DFT results

- InP [P4$_2$/mnm], (100) slab, 14.3 Å film: PET-OMat-S (machine-learned potential) surface energy 0.38 J/m2 [experimental value: InP (F-43m): surface energy 0.86 J/m² ((110) face, fracture surface energy)]